Simulation summary

h-TiAl2, (001) biaxial strain, ε = -3.6% by DFT (PBE) → theoretical band gap 0.00 eV
orthorhombic Ti4CN3 (Cmmm), (100) biaxial strain, ε = +0.5% by TPSS → theoretical band gap 0.00 eV
monoclinic ordered Sn0.5Ge0.5O2 (P21/c), (001) biaxial strain, ε = -0.5% by HSE06@PBE → theoretical band gap 2.49 eV
tetragonal MgPbS2 (P-4m2), lattice fixed to that of MgHgS2 by HSE06@PBE → theoretical band gap 0.61 eV
monoclinic LaTaO4 (C2/c) by DFT (PBE) → theoretical band gap 4.02 eV
cubic Sr2NbInO6 (Fm-3m), P = 3 GPa by DFT (PBE) → theoretical band gap 3.70 eV
CdHgBe2S4 (P3m1) by PBE+rVV10L → theoretical band gap 0.81 eV
Rb2PtF6 (P-3m1), +2.25% shear strain between [11-20] and [1-100] by PBE0@PBE → theoretical band gap 5.50 eV